Calculated properties

one Ni atom on free-standing pristine graphene, at 4% biaxial tension / r²SCAN+rVV10 (remark: not checked against measurements) / trans-sheet penetration energy barrier measured from the as-landed position: 4.77 eV
one Co atom on free-standing monolayer 1H-MoSe2 with O in place of one Se of the upper face / HSE06+rVV10 on r²SCAN+rVV10 geometries (remark: not checked against measurements; assumes that the spin changes freely) / penetration barrier from above, relative to the landing site: 1.92 eV / bottom-to-top penetration barrier (E_b) from the as-landed adsorbed state: 1.57 eV
single In atom on freestanding pristine monolayer MoS2 in the 1H phase / r²SCAN+rVV10 (remark: not checked against measurements) / trans-sheet penetration energy barrier measured from the as-landed position: 6.87 eV
Cr single atom on pristine GaS monolayer, free-standing / RPBE on r²SCAN+rVV10 geometries (remark: not checked against measurements) / trans-sheet penetration energy barrier measured from the as-landed position: 1.09 eV / energy barrier for passing through the monolayer from its lowest-energy site: 1.23 eV
single W atom on free-standing ML 1T-TiS2 with a top-bottom S vacancy pair at the shortest possible separation / RPBE on r²SCAN+rVV10 geometries (remark: not checked against measurements; the empty opening is metastable; a trap on the path costs more to leave; assumes that the spin changes freely) / trans-sheet penetration energy barrier measured from the as-landed position: 1.24 eV
single Y atom adsorbed on unsupported monolayer h-BN with an O-substituted B vacancy (3 rim sites occupied by O) / HSE06+rVV10 on r²SCAN+rVV10 geometries (remark: not checked against measurements) / trans-sheet penetration energy barrier measured from the as-landed position: 2.50 eV
isolated Nb atom on unsupported graphene with a divacancy whose rim has 4 C sites occupied by O / r²SCAN+rVV10 (remark: not checked against measurements; a trap on the path costs more to leave; leaving the opening costs more) / trans-sheet penetration energy barrier measured from the as-landed position: 0.28 eV
single V atom on freestanding monolayer 1H-MoS2 with one Mo and three adjacent S atoms removed from the upper face / HSE06+rVV10 on r²SCAN+rVV10 geometries (remark: not checked against measurements; the top is a crossing of two electronic states; leaving the opening costs more) / penetration barrier from above, relative to the landing site: 0.02 eV / bottom-to-top penetration barrier (E_b) from the as-landed adsorbed state: 0.14 eV
single Au atom on free-standing monolayer 1H-MoS2 with a single Mo vacancy / r²SCAN+rVV10 (remark: not checked against measurements; leaving the opening costs more) / trans-sheet penetration energy barrier measured from the as-landed position: 0.07 eV / energy barrier for passing through the monolayer from its lowest-energy site: 0.25 eV
single Ti atom on free-standing ML 1T-TiS2 with a top-bottom S vacancy pair at the shortest possible separation / RPBE on r²SCAN+rVV10 geometries (remark: not checked against measurements; the empty opening is metastable; a trap on the path costs more to leave) / trans-sheet penetration energy barrier measured from the as-landed position: 0.65 eV
single Y atom on freestanding monolayer 1H-MoS2 with a top-and-bottom S pair both substituted by O / HSE06+rVV10 on r²SCAN+rVV10 geometries (remark: not checked against measurements) / trans-sheet penetration energy barrier measured from the as-landed position: 3.53 eV
one Co adatom on freestanding perfect h-BN monolayer with the in-plane lattice expanded by 6% biaxially / RPBE on r²SCAN+rVV10 geometries (remark: not checked against measurements; assumes that the spin changes freely) / trans-sheet penetration energy barrier measured from the as-landed position: 2.33 eV